tetragonal FeNiCu2 (I-4m2, #119), keeping the FePtCu2 lattice by HSEsol → density of states within about 0.2 eV of the Fermi energy 0.198 states/eV per atom, spin polarization near the Fermi level 20.62 %, largest on-site spin moment 3.574 Bohr magnetons